First-principles data

rutile WO2 (space group P42/mnm) by PBE => density 10.58 g/cm³, mean distance to the nearest neighbour 1.984 Å, lattice constant a 5.006 Å, lattice constant c 2.704 Å, mean distance from the W site to its 6 nearest neighbours 2.035 Å; vs experimental value: WO2 (δ, P21/c): density 10.82 g/cm³ (theoretical (X-ray) density)
VNbCO (space group R3m) by PBE => density 6.749 g/cm³, mean distance to the nearest neighbour 2.102 Å, lattice constant a 3.071 Å, lattice constant c 15.53 Å, mean distance from the O site to its 6 nearest neighbours 2.326 Å
NbSnS4 (space group P-3m1) by PBE+D3(BJ) => density 4.613 g/cm³, mean distance to the nearest neighbour 2.522 Å, lattice constant a 3.507 Å, lattice constant c 11.48 Å, mean distance from the Nb site to its 6 nearest neighbours 2.503 Å
Ge2Al2Se5 (space group P-3m1) by rev-vdW-DF2 => density 4.975 g/cm³, mean distance to the nearest neighbour 2.654 Å, lattice constant a 3.806 Å, lattice constant c 15.81 Å, mean distance from the Al site to its 3 nearest neighbours 2.503 Å
SrAl2SnO6 (space group R32) by r2SCAN => density 5.686 g/cm³, mean distance to the nearest neighbour 1.961 Å, lattice constant a 5.259 Å, lattice constant c 13.03 Å, mean distance from the Sn site to its 3 nearest neighbours 2.040 Å
Nb2Mo2O11 (space group R-3m) by PBE+D3(BJ) => density 3.910 g/cm³, mean distance to the nearest neighbour 1.812 Å, lattice constant a 5.672 Å, lattice constant c 25.32 Å, mean distance from the Nb site to its 6 nearest neighbours 1.982 Å
V8N5 (space group Cmmm) by PBE => density 6.072 g/cm³, mean distance to the nearest neighbour 2.004 Å, lattice constant a 5.680 Å, lattice constant b 8.065 Å, lattice constant c 5.703 Å, mean distance from the V site to its first shell of neighbours 2.013 Å
TaWC (space group P3m1) by PBEsol => density 16.14 g/cm³, mean distance to the nearest neighbour 2.133 Å, lattice constant a 3.073 Å, lattice constant c 4.739 Å, mean distance from the Ta site to its 3 nearest neighbours 2.164 Å